Computed values

Formula & Symmetry & System & Method & Result \\
\hline
trigonal Pb2Cd3SnSe6 & P3m1 & - & DFT (r2SCAN) & formation energy -0.6 eV/atom \\
tetragonal UCoGa5 & P4/mmm & under biaxial strain of +1% in the (001) plane & TM & density of states within about 0.2 eV of the Fermi level 0.516 states/eV per atom \\